DFT results

| Formula | Space group | Theory | Result |
|---|---|---|---|
| Ga$_3$In$_2$NAs$_4$ | R3m | SevenNet-l3i5+D3(BJ) (machine-learned potential) | shear modulus (Hill average) 22.22 GPa; Young's modulus (Hill average) 59.25 GPa; elastic constant C11 88.17 GPa; elastic constant C12 41.37 GPa; elastic constant C13 39.01 GPa; elastic constant C33 122.9 GPa |
| pyrite-type RuS2 | Pa-3 | r2SCAN meta-GGA | shear modulus (Hill average) 132.1 GPa; Young's modulus (Hill average) 319.6 GPa; elastic constant C11 430.7 GPa; elastic constant C12 59.59 GPa; elastic constant C44 105.0 GPa |